DFT results

Formula & Space group & Functional & Result & measured \\
\hline
monoclinic CsTl$_{2}$U$_{3}$S$_{8}$ & Cm & r2SCAN+rVV10 shifted to the HSE06 gap & refractive index at 589 nm (at 3° from a) 1.21; refractive index at 589 nm (nearly perpendicular to the ab plane) 2.37; refractive index at 589 nm (along b) 2.53 & - \\
C18H42B20 & P-1 & r2SCAN+rVV10 shifted to the HSE06 gap & refractive index at 589 nm (at 51° from b) 1.69; refractive index at 589 nm (at 38° from a) 1.70; refractive index at 589 nm (at 31° from c) 1.86 & - \\
monoclinic Tl$_{3}$In$_{3}$CrBr$_{8}$ & C2/m & r2SCAN+U+rVV10 shifted to the HSE06 gap & refractive index at 589 nm (nearly perpendicular to the bc plane) 2.21; refractive index at 589 nm (at 21° from c) 2.26; refractive index at 589 nm (at 20° from b) 2.26 & - \\
trigonal KLiReBr$_{6}$ & P$\bar{3}$1c & r2SCAN+rVV10 shifted to the HSE06 gap & refractive index at 589 nm (across c) 2.03; refractive index at 589 nm (along c) 1.99 & - \\
orthorhombic AlOBr (aluminum oxybromide) & Pca2$_{1}$ & r2SCAN+rVV10 shifted to the HSE06 gap & refractive index at 589 nm (along a) 1.71; refractive index at 589 nm (along b) 1.84; refractive index at 589 nm (along c) 1.72 & - \\
triclinic C$_{10}$H$_{13}$BrO$_{4}$S & P$\bar{1}$ & r2SCAN+rVV10 shifted to the HSE06 gap & refractive index at 589 nm (at 48° from c) 1.67; refractive index at 589 nm (at 45° from a) 1.72; refractive index at 589 nm (at 43° from c) 1.76 & - \\
K2VF5·H2O & C2/c & r2SCAN+U shifted to the HSE06 gap & refractive index at 589 nm (along b) 1.42; refractive index at 589 nm (at 42° from a) 1.44; refractive index at 589 nm (at 34° from c) 1.47 & - \\
triclinic Mn$_{15}$O$_{28}$ & P$\bar{1}$ & r2SCAN+U shifted to the HSE06 gap & refractive index at 589 nm (at 46° from a) 2.70; refractive index at 589 nm (at 45° from c) 3.01; refractive index at 589 nm (at 45° from b) 3.28 & - \\
triclinic C$_{3}$H$_{10}$ClN$_{3}$S & P$\bar{1}$ & r2SCAN+rVV10 shifted to the HSE06 gap & refractive index at 589 nm (at 38° from c) 1.64; refractive index at 589 nm (at 25° from b) 1.66; refractive index at 589 nm (at 29° from a) 1.95 & - \\
monoclinic Ba$_{6}$Bi$_{2}$AsN & P2$_{1}$/c & r2SCAN+rVV10 shifted to the HSE06 gap & refractive index at 589 nm (nearly perpendicular to the ab plane) 3.81; refractive index at 589 nm (at 5° from a) 3.86; refractive index at 589 nm (along b) 4.01 & - \\
monoclinic Bi$_{2}$SnS$_{4}$ & C2/m & r2SCAN shifted to the HSE06 gap with spin–orbit coupling & refractive index at 589 nm (at 31° from a) 3.89; refractive index at 589 nm (along b) 3.96; refractive index at 589 nm (at 58° from c) 3.83 & - \\
monoclinic PbPt(PO$_{4}$)$_{2}$ & C2/m & r2SCAN shifted to the HSE06 gap & refractive index at 589 nm (at 24° from a) 1.98; refractive index at 589 nm (along b) 2.02; refractive index at 589 nm (at 20° from c) 2.11 & - \\
monoclinic PrP$_{5}$O$_{14}$ & P2$_{1}$/c & r2SCAN shifted to the HSE06 gap & refractive index at 589 nm (at 35° from c) 1.61; refractive index at 589 nm (at 34° from a) 1.61; refractive index at 589 nm (along b) 1.63 & refractive index = 1.65 (monoclinic I) \\
orthorhombic FrH$_{2}$Cl & Pmmn & r2SCAN+rVV10 shifted to the HSE06 gap & refractive index at 589 nm (along a) 1.65; refractive index at 589 nm (along b) 1.62; refractive index at 589 nm (along c) 1.63 & - \\
BiAuS2 & Cm & r2SCAN shifted to the HSE06 gap with spin–orbit coupling & refractive index at 589 nm (at 39° from a) 3.65; refractive index at 589 nm (along b) 4.44; refractive index at 589 nm (at 48° from c) 4.54 & - \\
orthorhombic Cs$_{2}$La$_{2}$Ti$_{3}$O$_{10}$ & Fmm2 & r2SCAN shifted to the HSE06 gap & refractive index at 589 nm (along a) 2.15; refractive index at 589 nm (along b) 2.20; refractive index at 589 nm (along c) 2.15 & - \\
monoclinic Cs$_{3}$Pr$_{2}$ScSe$_{6}$ & C2/m & r2SCAN+rVV10 shifted to the HSE06 gap & refractive index at 589 nm (perpendicular to the ab plane) 2.41; refractive index at 589 nm (along b) 2.56; refractive index at 589 nm (along a) 2.56 & - \\
monoclinic Bi$_{2}$(AsO$_{5}$)(OH) & Cm & r2SCAN shifted to the HSE06 gap & refractive index at 589 nm (at 51° from c) 2.09; refractive index at 589 nm (at 13° from a) 2.22; refractive index at 589 nm (along b) 2.25 & - \\
SrZrO3 & R-3 & r2SCAN shifted to the HSE06 gap & refractive index at 589 nm (across c) 1.96; refractive index at 589 nm (along c) 1.90 & - \\
Rb2CaSe2 & Ibam & r2SCAN+rVV10 shifted to the HSE06 gap & refractive index at 589 nm (along a) 1.98; refractive index at 589 nm (along b) 1.93; refractive index at 589 nm (along c) 2.00 & - \\
triclinic C$_{16}$H$_{17}$NO$_{6}$ & P$\bar{1}$ & r2SCAN+rVV10 shifted to the HSE06 gap & refractive index at 589 nm (at 20° from a) 1.60; refractive index at 589 nm (at 29° from b) 1.79; refractive index at 589 nm (at 49° from c) 1.82 & - \\
orthorhombic Cs$_{2}$Hg$_{3}$S$_{4}$ & Ibam & r2SCAN+rVV10 shifted to the HSE06 gap & refractive index at 589 nm (along a) 2.48; refractive index at 589 nm (along b) 2.34; refractive index at 589 nm (along c) 2.42 & - \\
triclinic C$_{9}$H$_{16}$CuN$_{2}$O$_{7}$ & P$\bar{1}$ & r2SCAN+rVV10 shifted to the HSE06 gap & refractive index at 589 nm (at 37° from a) 1.47; refractive index at 589 nm (at 44° from b) 1.67; refractive index at 589 nm (at 55° from c) 1.71 & - \\
monoclinic Rb$_{2}$Sc$_{2}$NpSe$_{6}$ & C2/m & r2SCAN+rVV10 shifted to the HSE06 gap & refractive index at 589 nm (perpendicular to the ab plane) 2.29; refractive index at 589 nm (at 3° from b) 2.64; refractive index at 589 nm (at 3° from a) 2.65 & - \\